Formula; Space group; System; Functional; Remark; Substitution energy [eV]
monoclinic titanium oxide (Ti6O); C2/m, No. 12; boron substituting for oxygen, 1 in 4; r2SCAN; -; 5.84
trigonal sodium hafnium nitride (NaHf2N3); P-3m1, No. 164; silver substituting for sodium, 1 in 4; LDA; -; 2.41
NbRu2Al; Fm-3m; Mo substituting for Nb, 1 in 8; OFR2; doubtful: it includes the strain energy of another functional's geometry; 1.39
orthorhombic potassium lithium arsenide (KLi2As); Pmmn, No. 59; zinc substituting for lithium, 1 in 32; r2SCAN+rVV10; doubtful: it includes the strain energy of another functional's geometry; 1.58
trigonal Ga3AlP3Sb; P3m1, No. 156; nickel substituting for gallium (site 2 of 6), 1 in 18; SevenNet-0 (machine-learned potential); -; -0.10
fergusonite LaNbO4; C2/c; Ir substituting for Nb, 1 in 4; MACE-MPA-0 (machine-learned potential); -; 8.33
tetragonal La-Zn-Ga compound LaZnGa3; I4mm, No. 107; aluminum substituting for gallium (5-fold site), 1 in 15; r2SCAN+SOC; -; 0.24
4Hb-TaSe2; P63/mmc, No. 194; iron substituting for tantalum (site 2 of 2), 1 in 12; r2SCAN; doubtful: it includes the strain energy of another functional's geometry; 2.16
BSe; -; gallium substituting for boron in a sheet, 1 in 32; r2SCAN+D3(BJ)-ATM; doubtful: it includes the strain energy of another functional's geometry; 0.25
cubic francium chromium nitride (FrCrN2); Fd-3m, No. 227; tantalum substituting for chromium, 1 in 8; HSE06; doubtful: it includes the strain energy of another functional's geometry; -2.75
rhombohedral platinum selenide (Pt3Se4); R-3m, No. 166; chlorine substituting for selenium (site 2 of 2), 1 in 16; r2SCAN+rVV10; -; 0.01
triclinic In3Al3P5As; P1, No. 1; lead substituting for indium (site 2 of 3), 1 in 6; PET-OMat-S (machine-learned potential); -; 1.26
orthorhombic rubidium silver oxide (RbAgO2); Pmmm, No. 47; fluorine substituting for oxygen, 1 in 16; r2SCAN; -; -1.67
β-Ga2Se3; Cc; Ca substituting for Ga (site 2 of 2), 1 in 20; SevenNet-0 (machine-learned potential); -; -1.44
hexagonal Sc-Zr-Pd-Ga compound ScZrPd4Ga2; P-6m2, No. 187; platinum substituting for palladium (next to 3 Ga, 4 Pd, 3 Sc and 1 Zr), 1 in 16; PBEsol; -; -0.45
tetragonal magnesium titanium iridium boride (Mg2TiIr5B2); P4/mbm, No. 127; platinum substituting for iridium (4-fold site), 1 in 20; PBEsol; doubtful; 0.07